Simulation summary

## TiSi2O6 [C222], +2% biaxial strain in the (001) plane, other dimensions held
DFT (PBE) results
average nearest-neighbour interatomic distance: 1.665 angstrom
smallest first-neighbour distance of silicon: 1.641 angstrom
maximum distance from Si to its first-shell neighbors: 1.648 angstrom

## IrCo [R-3m], +1.6% uniaxial strain along [11-20]
DFT (LDA) results
remark: not the ground state
theoretical E_gap: 0.0 eV